Computed values

r2SCAN meta-GGA gives Ta2NbPt3Al6 [Cmmm] a mass density of 10.75 g/cm3, a mean nearest-neighbor separation of 2.702 Å, a cell length a of 4.080 Å, a lattice parameter b of 12.17 Å, a unit-cell edge length c of 7.480 Å and an average distance d_avg from Nb to the 12 nearest atoms of 2.882 Å.
r2SCAN meta-GGA predicts that ordered AgInTe0.5Se1.5 [C2] has a mass density of 5.699 g/cm3, a mean nearest-neighbor separation of 2.648 Å, a cell length a of 13.56 Å, a lattice parameter b of 6.208 Å, a unit-cell edge length c of 6.277 Å and a ∠(a, c) of the conventional cell of 116.8 °.